Calculated properties

Sr6Ca2CoFe7O24 (space group Cmm2) / r2SCAN+U / electrons per atom (filled shells, Co 3d): 6.7 / band centre from the Fermi level (filled shells, Co 3d): -5.25 eV / electrons per atom (filled shells, Fe 3d): 5.6 / band centre from the Fermi level (filled shells, Fe 3d): -6.05 eV / electrons per atom (filled shells, O 2p): 5.1 / band centre from the Fermi level (filled shells, O 2p): -2.70 eV
cubic CuPd2S4 (space group Fd-3m, no. 227) / DFT (r2SCAN) / electrons per atom (filled shells, Cu 3d): 9.6 / band centre from the Fermi level (filled shells, Cu 3d): -2.91 eV / electrons per atom (filled shells, Pd 4d): 8.6 / band centre from the Fermi level (filled shells, Pd 4d): -4.35 eV / electrons per atom (filled shells, S 3p): 4.5 / band centre from the Fermi level (filled shells, S 3p): -4.21 eV
monoclinic TlGaS2 (space group C2/c) / r2SCAN+rVV10 / electrons per atom (filled shells, Tl 6s): 1.9 / band centre from the valence band top (filled shells, Tl 6s): -4.25 eV / electrons per atom (filled shells, Tl 6p): 0.8 / electrons per atom (filled shells, Ga 4s): 0.9 / band centre from the valence band top (filled shells, Ga 4s): -7.77 eV / electrons per atom (filled shells, Ga 4p): 1.7
rhombohedral SrPt4Ga2Al (space group R-3m, no. 166) / DFT (r2SCAN) / electrons per atom (filled shells, Al 3p): 2.1 / band centre from the Fermi level (filled shells, Al 3p): -5.21 eV
orthorhombic AgCoPtO4 (space group Imma, no. 74) / r2SCAN+U / electrons per atom (filled shells, Ag 4d): 9.8 / band centre from the valence band top (filled shells, Ag 4d): -1.97 eV / electrons per atom (filled shells, Co 3d): 7.2 / band centre from the valence band top (filled shells, Co 3d): -2.60 eV / electrons per atom (filled shells, Pt 5d): 7.7 / band centre from the valence band top (filled shells, Pt 5d): -3.95 eV
orthorhombic LaAuAl2 (space group Cmcm, no. 63) / DFT (r2SCAN) / electrons per atom (filled shells, La 5d): 2.4 / band centre from the Fermi level (filled shells, La 5d): -2.70 eV / electrons per atom (filled shells, La 4f): 0.2 / band centre from the Fermi level (filled shells, La 4f): -2.16 eV / electrons per atom (filled shells, Au 5d): 9.5 / band centre from the Fermi level (filled shells, Au 5d): -5.64 eV
tetragonal Hf2ZrNi4Bi2Sb2 (space group I-42m, no. 121) / DFT (r2SCAN) / electrons per atom (filled shells, Hf 5d): 3.2 / band centre from the valence band top (filled shells, Hf 5d): -2.62 eV / electrons per atom (filled shells, Zr 4d): 3.2 / band centre from the valence band top (filled shells, Zr 4d): -2.24 eV / electrons per atom (filled shells, Ni 3d): 8.9 / band centre from the valence band top (filled shells, Ni 3d): -2.10 eV
rhombohedral ScHf3Al8 (space group R3m, no. 160) / DFT (r2SCAN) / electrons per atom (filled shells, Sc 3d): 1.9 / band centre from the Fermi level (filled shells, Sc 3d): -1.73 eV / electrons per atom (filled shells, Hf 5d): 3.2 / band centre from the Fermi level (filled shells, Hf 5d): -2.04 eV / electrons per atom (filled shells, Al 3p): 2.3 / band centre from the Fermi level (filled shells, Al 3p): -3.99 eV
NaIn2MoF8 (space group C2/m) / r2SCAN+U / electrons per atom (filled shells, F 2p): 5.6 / band centre from the valence band top (filled shells, F 2p): -4.31 eV
orthorhombic Ca3RhZn (space group Pmmn, no. 59) / DFT (r2SCAN) / electrons per atom (filled shells, Rh 4d): 9.1 / band centre from the Fermi level (filled shells, Rh 4d): -1.94 eV / electrons per atom (filled shells, Zn 3d): 10 / band centre from the Fermi level (filled shells, Zn 3d): -7.33 eV
CuNb(PO4)2 (space group P21/m) / DFT (r2SCAN) / electrons per atom (filled shells, O 2p): 4.9 / band centre from the valence band top (filled shells, O 2p): -6.13 eV
monoclinic Nb2Pd6Pt (space group C2/m, no. 12) / DFT (r2SCAN) / electrons per atom (filled shells, Nb 4d): 4.0 / band centre from the Fermi level (filled shells, Nb 4d): -3.15 eV / electrons per atom (filled shells, Pd 4d): 9.2 / band centre from the Fermi level (filled shells, Pd 4d): -3.27 eV / electrons per atom (filled shells, Pt 5d): 8.9 / band centre from the Fermi level (filled shells, Pt 5d): -3.98 eV
monoclinic Ti6Ga5Al (space group C2/m, no. 12) / DFT (r2SCAN) / electrons per atom (filled shells, Ti 3d): 3.0 / band centre from the Fermi level (filled shells, Ti 3d): -1.46 eV / electrons per atom (filled shells, Ga 4s): 1.1 / band centre from the Fermi level (filled shells, Ga 4s): -6.99 eV / electrons per atom (filled shells, Ga 4p): 2.4 / band centre from the Fermi level (filled shells, Ga 4p): -3.20 eV
monoclinic Ru4H3BC12O12 (space group Cm, no. 8) / r2SCAN+rVV10 / electrons per atom (filled shells, C 2p): 2.1 / band centre from the valence band top (filled shells, C 2p): -5.85 eV / electrons per atom (filled shells, O 2p): 4.4 / band centre from the valence band top (filled shells, O 2p): -6.05 eV
cubic CaLu2O4 (space group Fd-3m, no. 227) / DFT (r2SCAN) / electrons per atom (filled shells, Lu 5d): 1.2 / band centre from the valence band top (filled shells, Lu 5d): -2.29 eV / electrons per atom (filled shells, Lu 4f): 14 / band centre from the valence band top (filled shells, Lu 4f): -1.44 eV / electrons per atom (filled shells, O 2p): 5.1 / band centre from the valence band top (filled shells, O 2p): -1.75 eV
monoclinic ZnSn3(P2O7)2 (space group P21/c, no. 14) / DFT (r2SCAN) / electrons per atom (filled shells, P 3p): 1.1 / band centre from the valence band top (filled shells, P 3p): -6.87 eV / electrons per atom (filled shells, O 2p): 5.0 / band centre from the valence band top (filled shells, O 2p): -4.51 eV
V6ZnGa2 (space group P-1) / DFT (r2SCAN) / electrons per atom (filled shells, Ga 4p): 2.6 / band centre from the Fermi level (filled shells, Ga 4p): -3.54 eV
tetragonal Ni4AuGa3 (space group P4/mmm, no. 123) / DFT (r2SCAN) / electrons per atom (filled shells, Ni 3d): 8.9 / band centre from the Fermi level (filled shells, Ni 3d): -1.96 eV / electrons per atom (filled shells, Au 5d): 9.6 / band centre from the Fermi level (filled shells, Au 5d): -5.40 eV / electrons per atom (filled shells, Ga 4s): 1.2 / band centre from the Fermi level (filled shells, Ga 4s): -7.68 eV
tetragonal Ti2AgAl (space group P4/mmm, no. 123) / DFT (r2SCAN) / electrons per atom (filled shells, Ti 3d): 2.9 / band centre from the Fermi level (filled shells, Ti 3d): -1.44 eV / electrons per atom (filled shells, Ag 4d): 9.7 / band centre from the Fermi level (filled shells, Ag 4d): -5.53 eV / electrons per atom (filled shells, Al 3p): 2.7 / band centre from the Fermi level (filled shells, Al 3p): -2.73 eV
hexagonal LaCu4Al6 (space group P-6m2, no. 187) / DFT (r2SCAN) / electrons per atom (filled shells, La 5d): 2.5 / band centre from the Fermi level (filled shells, La 5d): -2.63 eV / electrons per atom (filled shells, La 4f): 0.2 / band centre from the Fermi level (filled shells, La 4f): -1.75 eV / electrons per atom (filled shells, Cu 3d): 9.7 / band centre from the Fermi level (filled shells, Cu 3d): -4.12 eV
orthorhombic YRuIn4 (space group Pmma, no. 51) / DFT (r2SCAN) / electrons per atom (filled shells, Y 4d): 2.0 / band centre from the Fermi level (filled shells, Y 4d): -2.16 eV / electrons per atom (filled shells, Ru 4d): 7.6 / band centre from the Fermi level (filled shells, Ru 4d): -1.90 eV / electrons per atom (filled shells, In 5s): 1.0 / band centre from the Fermi level (filled shells, In 5s): -5.84 eV
La6Cu2C (space group P21/c) / DFT (r2SCAN) / electrons per atom (filled shells, La 5d): 2.2 / band centre from the Fermi level (filled shells, La 5d): -1.36 eV / electrons per atom (filled shells, La 4f): 0.1 / band centre from the Fermi level (filled shells, La 4f): -1.30 eV / electrons per atom (filled shells, Cu 3d): 9.6 / band centre from the Fermi level (filled shells, Cu 3d): -3.19 eV
tetragonal barium iron arsenide (space group I4/mmm, no. 139) / DFT (r2SCAN) / electrons per atom (filled shells, Ba 5p): 6.0 / band centre from the Fermi level (filled shells, Ba 5p): -14.06 eV / electrons per atom (filled shells, Fe 3d): 6.7 / band centre from the Fermi level (filled shells, Fe 3d): -2.91 eV / electrons per atom (filled shells, As 4s): 1.7 / band centre from the Fermi level (filled shells, As 4s): -11.28 eV
monoclinic NaLiPuCl5 (space group C2/c, no. 15) / r2SCAN+U / electrons per atom (filled shells, Pu 6d): 1.7 / electrons per atom (filled shells, Pu 5f): 5.2 / band centre from the valence band top (filled shells, Pu 5f): -0.66 eV / electrons per atom (filled shells, Cl 3p): 5.5 / band centre from the valence band top (filled shells, Cl 3p): -2.80 eV
monoclinic LaPdZn11 (space group C2/m, no. 12) / DFT (r2SCAN) / electrons per atom (filled shells, La 5d): 3.3 / band centre from the Fermi level (filled shells, La 5d): -2.05 eV / electrons per atom (filled shells, La 4f): 0.2 / band centre from the Fermi level (filled shells, La 4f): -1.88 eV / electrons per atom (filled shells, Pd 4d): 9.5 / band centre from the Fermi level (filled shells, Pd 4d): -3.48 eV
orthorhombic La3NiSi3 (space group Imm2, no. 44) / DFT (r2SCAN) / electrons per atom (filled shells, La 5d): 2.2 / band centre from the Fermi level (filled shells, La 5d): -2.05 eV / electrons per atom (filled shells, La 4f): 0.2 / band centre from the Fermi level (filled shells, La 4f): -1.51 eV / electrons per atom (filled shells, Ni 3d): 8.9 / band centre from the Fermi level (filled shells, Ni 3d): -1.91 eV
triclinic C8H9NOS (space group P-1, no. 2) / r2SCAN+rVV10 / electrons per atom (filled shells, N 2p): 3.6 / band centre from the valence band top (filled shells, N 2p): -6.00 eV / electrons per atom (filled shells, S 3p): 4.4 / band centre from the valence band top (filled shells, S 3p): -1.22 eV
monoclinic Y6SiSe2S3 (space group C2/m, no. 12) / DFT (r2SCAN) / electrons per atom (filled shells, Y 4d): 2.1 / electrons per atom (filled shells, Si 3p): 3.2 / band centre from the Fermi level (filled shells, Si 3p): -2.23 eV / electrons per atom (filled shells, Se 4p): 4.6 / band centre from the Fermi level (filled shells, Se 4p): -4.90 eV / electrons per atom (filled shells, S 3p): 4.7
monoclinic C12H6O4S2 (space group P21/c, no. 14) / r2SCAN+rVV10 / electrons per atom (filled shells, S 3p): 3.7 / band centre from the valence band top (filled shells, S 3p): -4.13 eV
monoclinic RuAsTe (space group P21/c, no. 14) / DFT (r2SCAN) / electrons per atom (filled shells, Ru 4d): 7.4 / band centre from the valence band top (filled shells, Ru 4d): -2.16 eV / electrons per atom (filled shells, As 4s): 1.7 / band centre from the valence band top (filled shells, As 4s): -10.90 eV / electrons per atom (filled shells, As 4p): 3.3 / band centre from the valence band top (filled shells, As 4p): -3.29 eV
monoclinic TlVO2F2 (space group P21/m, no. 11) / DFT (r2SCAN) / electrons per atom (filled shells, O 2p): 4.7 / band centre from the valence band top (filled shells, O 2p): -2.38 eV / electrons per atom (filled shells, F 2p): 5.5 / band centre from the valence band top (filled shells, F 2p): -3.29 eV
tetragonal TiPt7Ge2 (space group I4/mmm, no. 139) / DFT (r2SCAN) / electrons per atom (filled shells, Ti 3d): 2.7 / band centre from the Fermi level (filled shells, Ti 3d): -3.26 eV / electrons per atom (filled shells, Pt 5d): 9.0 / band centre from the Fermi level (filled shells, Pt 5d): -3.79 eV / electrons per atom (filled shells, Ge 4s): 1.4 / band centre from the Fermi level (filled shells, Ge 4s): -10.11 eV